Computed values

At the r²SCAN+SOC level, a neutral B interstitial in Cu8Sb (I4/mmm) (27-atom cell) shows a density of states within about 0.4 eV of the Fermi level of 0.297 states/eV per atom.
According to DFT-r2SCAN, a neutral Rh vacancy in Ca₂RhGeSn (No. 12) (30-atom cell) has a density of states within about 0.4 eV of the Fermi level of 0.456 states/eV per atom.
At the N12 level, a Pd atom occupying a Rh lattice site (next to 8 In and 6 Rh) in Rh₅AuIn₄ (No. 123) (1 in 20) shows a density of states within about 0.4 eV of the Fermi level of 0.553 states/eV per atom.
According to r²SCAN+SOC, Li substituting for Cu (next to 8 Al, 1 Cu and 5 Ir) in Ir2Ni3Cu3Al8 (P4mm) (1 in 6) has a density of states within about 0.4 eV of the Fermi level of 0.324 states/eV per atom.
According to DFT-PBEsol, a neutral Ta antisite on the Rh site in Ta₃V₃Rh₂ (No. 155) (32-atom cell) has a density of states within about 0.4 eV of the Fermi level of 0.888 states/eV per atom.
At the DFT-r2SCAN level, a neutral Al vacancy in Ti₂Mn₂Ir₂ZnAl (No. 115) (32-atom cell) (remark: doubtful) shows a density of states within about 0.4 eV of the Fermi level of 0.617 states/eV per atom, a spin polarisation near the Fermi level of -4.65 %, a net spin moment of the cell of 29.8 μB and a largest spin moment on one atom of 3.952 μB.
At the HSEsol level, Pt₃Cu₂Al₃ (No. 99) shows a density of states within about 0.4 eV of the Fermi level of 0.277 states/eV per atom.
According to DFT-r2SCAN, W substituting for Ta (site 1 of 2) in ZrTa3C4 (C2/m) (16.7% W) has a density of states within about 0.4 eV of the Fermi level of 0.308 states/eV per atom.
At the DFT-PBEsol level, a neutral Sc antisite on the Ir site in Sc₃IrO₇ (No. 20) (44-atom cell) (remark: not the ground state) shows a density of states within about 0.4 eV of the Fermi level of 0.324 states/eV per atom, a spin polarisation near the Fermi level of -6.95 %, a net spin moment of the cell of 5.481 μB and a largest spin moment on one atom of 0.765 μB.
At the DFT-PBEsol level, a vanadium atom occupying a Co lattice site in cubic Laves phase TaCo₂ (1 in 16) shows a density of states within about 0.4 eV of the Fermi level of 1.334 states/eV per atom, a net spin moment of the cell of 0.006 μB and a largest spin moment on one atom of 0.001 μB.
At the DFT-PBEsol level, Sn₄Se₃S₂ (No. 8) shows a density of states within about 0.4 eV of the Fermi level of 0.418 states/eV per atom and an energy of mixing from Sn4S5 and Sn4Se5 in the I4/m structure of 5.385 meV/atom.
According to LAK, 1T-NbS₂ has a density of states within about 0.4 eV of the Fermi level of 0.507 states/eV per atom.